compound, symmetry, system, theory, remark, E_vac − E_CBM [eV]
ordered Hf0.5Zr0.5O2(100) slab, Pmmn, 5.4 Å slab, DFT-PBEsol, -, 2.12
I-copper tungsten sulfide, I-42m, "two-dimensional crystal, 1 layer thick", DFT-PBE, -, 4.06
Bi1 Cu1 O1 Se1(100) slab, P4/nmm, 7.7 Å slab, DFT-HSE06, -, 3.41
Ge1 O8 Sn1 Ti2(010) slab, Immm, 9.8 Å slab, DFT-PBEsol, -, 6.40
Al1 Ga1 In2 N4(11-20) slab, P3m1, 6.7 Å slab, r2SCAN+D3(BJ), -, 4.36
ordered In0.5Al0.5Sb(11-20) slab, P3m1, 6.7 Å slab, DFT (LDA), -, 4.63
Ga1 In1 Se1 Te1, -, "neutral Se on the Te site in a sheet, periodic cell with 36 atoms", DFT-PBE, doubtful, 4.60
ordered AlSe0.5S0.5, -, two-dimensional crystal, HSE06@PBE, doubtful, 3.69